Compound & Symmetry & Method & Strongest infrared line [cm-1] & Strongest infrared line's intensity [km/mol] & Total infrared intensity [km/mol] & Highest polar longitudinal frequency [cm-1] \\
\hline
Y3BiO3 & C2/m & r2SCAN meta-GGA & 355 & 2281 & 8205 & 576 \\
K2Hf2O5 & Pnna, #52 & r2SCAN meta-GGA & 588 & 923 & 7554 & 773 \\
anatase titanium dioxide & - & r2SCAN meta-GGA & 238 & 3264 & 6887 & 860 \\
K2Sn2S5 & C2/c & r²SCAN+rVV10 and r²SCAN & 217 & 463 & 2686 & 364 \\
Cs2P2S6 & Immm, #71 & r²SCAN+rVV10 and r²SCAN & 535 & 1032 & 2490 & 688 \\
ScPSe3S & P-1, #2 & r²SCAN+rVV10 and r²SCAN & 463 & 463 & 1803 & 535 \\
LiGeNbO5 & Pnma, #62 & r2SCAN meta-GGA & 692 & 2072 & 8469 & 980 \\
CuAlCr4Se8 & F-43m, #216 & r²SCAN and HSE06 & 338 & 1351 & 2699 & 353 \\